Simulation summary

Na5Li3Ti2S8 (C2/c) by r2SCAN meta-GGA → Vzz(Ti) -1.04 ×10²¹ V/m², EFG asymmetry parameter η at the Ti site 0.68, Ti quadrupolar coupling magnitude 6.21 MHz, highest zero-field quadrupole resonance frequency of the Ti nuclei 1.27 MHz
CaRuIrC2 (I-4m2) by r2SCAN meta-GGA → Vzz(Ca) -2.45 ×10²¹ V/m², EFG asymmetry parameter η at the Ca site 0.00, Ca quadrupolar coupling magnitude 2.41 MHz, highest zero-field quadrupole resonance frequency of the Ca nuclei 0.517 MHz, Vzz(Ru) 9.34 ×10²¹ V/m², EFG asymmetry parameter η at the Ru site 0.00